Computed values

| Crystal | Space group | Case | Theory | Remark | Result |
|---|---|---|---|---|---|
| Ga8P3As3Sb2 | Amm2 | neutral Ga vacancy (next to 4 P), 32-atom cell, from the pure elements | r2SCAN meta-GGA | doubtful | E_form 3.98 eV |
| Al3Ga5P2As6 | Pm, no. 6 | point defect V_Al (q = 0) (site 1 of 3), 32-atom cell | DFT (PBEsol) | doubtful: the moment doesn't fit the electron count, so bands are partly filled on this k-mesh | net magnetic moment of the simulation cell (spin only) 0.578 μ_B; largest local magnetic moment (spin contribution) 0.153 μ_B |
| Nb3ZrCN3 | P3m1, no. 156 | - | HSE06 hybrid DFT | doubtful: it includes the strain energy of another functional's geometry | E_f -1.22 eV atom⁻¹ |
| Al3Ni7 | C2/m, no. 12 | point defect Al_Ni (q = 0) (site 2 of 4), 30-atom cell | r2SCAN meta-GGA | - | electronic density of states near the Fermi level (within about 0.4 eV) 0.623 states/eV per atom |
| Ru3Nb2Ti(11-20) slab | P-3m1, no. 164 | 8.8 Å film | r²SCAN+D3(BJ) | doubtful | electronic density of states near the Fermi level (within about 0.2 eV) 0.584 states/eV per atom |
| CsKRb2Ca4As4 | I4mm | - | HSE06 hybrid DFT | - | ρ_calc 3.137 g/cm3; mean NN distance 3.148 Å; lattice constant a 7.298 Å; c-axis lattice parameter 15.96 Å; average nearest-neighbor distance around Cs (CN = 14) 4.030 Å; average nearest-neighbor distance around K (CN = 14) 4.002 Å |
| Pb2Ca2TeS3 | I4/mmm, no. 139 | - | r2SCAN meta-GGA | - | ρ_calc 5.435 g/cm3; mean NN distance 2.953 Å; lattice constant a 6.038 Å; c-axis lattice parameter 12.04 Å; average nearest-neighbor distance around Te (CN = 6) 3.067 Å; average nearest-neighbor distance around S (CN = 6) 3.001 Å |
| Sn2InTe3(11-20) slab | P-3m1, no. 164 | 8.8 Å film | r2SCAN meta-GGA | - | IP 4.53 eV |